DFT results

r2SCAN+rVV10 run on ScHf4N5 in No. 166 finished: bulk modulus B = 272 GPa
r²SCAN run on HgZn2O3 in No. 43 finished: bulk modulus B = 127 GPa
r²SCAN run on Dy2Cu3Ga in No. 8 finished: bulk modulus B = 89 GPa
r2SCAN+rVV10 run on Tl2MgF8 in No. 12 finished: bulk modulus B = 79 GPa
r²SCAN run on AcMgAgP2 in No. 156 finished: bulk modulus B = 72 GPa
LDA run on FeSi-type PdGa finished: bulk modulus B = 170 GPa
r²SCAN run on Ti16C8BiAs7 in No. 187 finished: bulk modulus B = 174 GPa
r²SCAN run on TbTiP in P4/nmm finished: bulk modulus B = 106 GPa